DFT results

PBE gives ScAlN₂ [Cm] (under uniaxial strain of +1.5% in the [001] direction) an energy relative to the unstrained structure of 0.523 meV atom⁻¹ and a tension-positive uniaxial stress of 1.147 GPa.
PET-MAD-S 1.6 (machine-learned potential) predicts that Sc3GaO6 [R3] (+1.5% biaxial strain in the (11-20) plane) has an energy relative to the unstrained structure of 4.475 meV atom⁻¹ and an average in-plane stress (σxx + σyy)/2 (tensile > 0) of 4.189 GPa.
LDA predicts that Hf₄SSe₇ [P3m1] (+1% equibiaxial strain in (0001)) has an energy relative to the unstrained structure of 1.728 meV atom⁻¹ and an average in-plane stress (σxx + σyy)/2 (tensile > 0) of 1.450 GPa.
r2SCAN gives wurtzite indium antimonide ((0001) in-plane biaxial strain of +2%, no out-of-plane cell relaxation) (remark: doubtful) an energy relative to the unstrained structure of 8.674 meV atom⁻¹.
PET-MAD-S 1.6 (machine-learned potential) gives a nanosheet of niobium diselenide (NbSe₂) (+1.2% equibiaxial in-plane strain) an energy relative to the unstrained structure of 2.970 meV atom⁻¹ and a mean in-plane 2D stress (positive = tensile) of 1.108 N/m.
MACE-MPA-0 (machine-learned potential) predicts that a sheet of Ni2PClBr2 (+3% uniaxial strain in its plane, at right angles to a shortest lattice vector) has an energy relative to the unstrained structure of 1.964 meV atom⁻¹ and a uniaxial stress (tension positive) of 0.745 N/m.
Vashishta (force field) gives 10H-SiC [P3m1] (+1% uniaxial strain along [0001]) an energy relative to the unstrained structure of 1.174 meV atom⁻¹ and a tension-positive uniaxial stress of 3.673 GPa.
MACE-MPA-0 (machine-learned potential) predicts that HfZr2TiO8 [C222] (-3% uniaxial strain along [100]) has an energy relative to the unstrained structure of 5.104 meV atom⁻¹ and a tension-positive uniaxial stress of -3.880 GPa.
optB88-vdW predicts that a nanosheet of indium oxychloride (InOCl) (+1.2% equibiaxial in-plane strain) has an energy relative to the unstrained structure of 2.544 meV atom⁻¹ and a mean in-plane 2D stress (positive = tensile) of 1.359 N/m.
PET-MAD-S 1.6+D3(BJ) (machine-learned potential) predicts that vacancy-ordered double perovskite cesium tin(IV) iodide ((001) in-plane biaxial strain of -3%, no out-of-plane cell relaxation) has an energy relative to the unstrained structure of 7.803 meV atom⁻¹ and an average in-plane stress (σxx + σyy)/2 (tensile > 0) of -1.096 GPa.
PBE gives a sheet of SnBiSbTe4 (+3% uniaxial strain in its plane, at right angles to a shortest lattice vector, other dimensions held) an energy relative to the unstrained structure of 4.800 meV atom⁻¹ and a uniaxial stress (tension positive) of 2.128 N/m.
PET-OMat-S (machine-learned potential) predicts that PtNiGeSi [P21] (-1.5% uniaxial strain along [100]) has an energy relative to the unstrained structure of 0.976 meV atom⁻¹ and a tension-positive uniaxial stress of -1.399 GPa.
PBEsol gives Pd₂Au₃Cu₂Si₃ [P2/m] (under uniaxial strain of +0.8% in the [010] direction) an energy relative to the unstrained structure of 0.228 meV atom⁻¹ and a tension-positive uniaxial stress of 0.561 GPa.
r2SCAN predicts that Sn2Si3Ge5 [Imm2] (+1.5% uniaxial strain along [010]) has an energy relative to the unstrained structure of 2.034 meV atom⁻¹ and a tension-positive uniaxial stress of 1.884 GPa.
PET-MAD-S 1.6 (machine-learned potential) predicts that CoPdGe₂ [Pmn2₁] (under uniaxial strain of +3% in the [100] direction) has an energy relative to the unstrained structure of 4.258 meV atom⁻¹ and a tension-positive uniaxial stress of 2.865 GPa.
non-SCC DFTB (tight binding) gives alpha-quartz SiO2 [P3221] (+1.5% uniaxial strain along [1-100]) an energy relative to the unstrained structure of 0.537 meV atom⁻¹ and a tension-positive uniaxial stress of 0.947 GPa.
PBEsol gives thortveitite-type cadmium pyroarsenate (-3.6% [001] uniaxial strain, lateral dimensions fixed) an energy relative to the unstrained structure of 8.274 meV atom⁻¹ and a tension-positive uniaxial stress of -4.994 GPa.
PET-OMat-S (machine-learned potential) predicts that LaCeBr₆ [P6̄] (under uniaxial strain of +2% in the [112̄0] direction) has an energy relative to the unstrained structure of 0.715 meV atom⁻¹ and a tension-positive uniaxial stress of 0.336 GPa.
PBEsol gives aluminum phosphate (AlPO₄) [I4̄] (+2% equibiaxial strain in (001)) an energy relative to the unstrained structure of 1.280 meV atom⁻¹ and an average in-plane stress (σxx + σyy)/2 (tensile > 0) of 0.651 GPa.
GFN1-xTB (tight binding) predicts that hexagonal indium nitride (+2.4% [0001] uniaxial strain, lateral dimensions fixed) has an energy relative to the unstrained structure of 3.989 meV atom⁻¹ and a tension-positive uniaxial stress of 3.029 GPa.
PET-OMat-S+D3(BJ) (machine-learned potential) predicts that CdTeMoO₆ [P4̄2₁m] (+1.2% equibiaxial strain in (001)) has an energy relative to the unstrained structure of 2.117 meV atom⁻¹ and an average in-plane stress (σxx + σyy)/2 (tensile > 0) of 1.956 GPa.
MACE-MPA-0 (machine-learned potential) predicts that InGaSeTe [Ima2] (-1% equibiaxial strain in (001)) has an energy relative to the unstrained structure of 0.981 meV atom⁻¹ and an average in-plane stress (σxx + σyy)/2 (tensile > 0) of -0.544 GPa.
MACE-MPA-0 (machine-learned potential) gives hafnium oxide (HfO₂) [Pca2₁] (under uniaxial strain of +1% in the [100] direction) an energy relative to the unstrained structure of 1.049 meV atom⁻¹ and a tension-positive uniaxial stress of 2.936 GPa.
MACE-MPA-0 (machine-learned potential) gives LaScTa₂O₈ [Cm] (+2% equibiaxial strain in (001)) an energy relative to the unstrained structure of 7.763 meV atom⁻¹ and an average in-plane stress (σxx + σyy)/2 (tensile > 0) of 4.390 GPa.
PBE gives Cs₂Sn₂Cl₃Br₃ [P4mm] (under uniaxial strain of -0.8% in the [100] direction) an energy relative to the unstrained structure of 0.394 meV atom⁻¹ and a tension-positive uniaxial stress of -0.364 GPa.
r2SCAN predicts that α-LiMgP (under uniaxial strain of +1% in the [110] direction) has an energy relative to the unstrained structure of 0.608 meV atom⁻¹ and a tension-positive uniaxial stress of 1.097 GPa.
vdW-DF-cx gives cubic perovskite lead metagermanate (under uniaxial strain of -1% in the [001] direction) an energy relative to the unstrained structure of 0.795 meV atom⁻¹ and a tension-positive uniaxial stress of -2.157 GPa.
PET-OMat-S (machine-learned potential) gives CuAu-ordered InGaSb2 [P-4m2] (-2% uniaxial strain along [110]) an energy relative to the unstrained structure of 1.484 meV atom⁻¹ and a tension-positive uniaxial stress of -0.716 GPa.
PET-OMat-S (machine-learned potential) gives InGaAlP₃ [P3m1] (+2% equibiaxial strain in (101̄0)) an energy relative to the unstrained structure of 7.977 meV atom⁻¹ and an average in-plane stress (σxx + σyy)/2 (tensile > 0) of 2.764 GPa.
PET-MAD-S 1.6+D3(BJ) (machine-learned potential) gives CdZnSSe [Cm] (+3% equibiaxial strain in (010)) an energy relative to the unstrained structure of 13.05 meV atom⁻¹ and an average in-plane stress (σxx + σyy)/2 (tensile > 0) of 3.012 GPa.
PET-OMAD-S (machine-learned potential) predicts that Ge₃Si₃N₈ [P6̄] (-1% equibiaxial strain in (0001)) has an energy relative to the unstrained structure of 3.167 meV atom⁻¹ and an average in-plane stress (σxx + σyy)/2 (tensile > 0) of -4.497 GPa.
MACE-MPA-0+D3(BJ) (machine-learned potential) gives strontium stannate (SrSnO₃) [Imma] (+1.5% equibiaxial strain in (001)) an energy relative to the unstrained structure of 4.734 meV atom⁻¹ and an average in-plane stress (σxx + σyy)/2 (tensile > 0) of 3.659 GPa.